Compound & Case & Method & Remark & Quadrupole coupling C_Q of ¹⁷O [MHz] & Field-gradient asymmetry η \\
\hline
glassy InGaZnO$_{4}$ & O atom (of a hydroxyl; neighbours Ga at 1.87 Å (which has 4 O), In at 2.27 Å (5 O); H at 0.993 Å; 0.99 Å from the defect) at an O vacancy holding two H (charge +2; as one H on metal and a hydroxyl; the missing O was bonded to 3 In and 1 Ga; nearest metals In at 2.1 Å, In at 2.2 Å, Ga at 2.3 Å, In at 2.4 Å and Ga at 3.4 Å) & DFT-r2SCAN & such values missed their lab check; a learned potential made the glass & 5.60 & 0.77 \\